Computed values

delta-titanium hydride, -2.25% biaxial strain in the (110) plane
functional: DFT-PBE
lowest optical phonon at the zone centre (negative if imaginary): 1023 cm⁻¹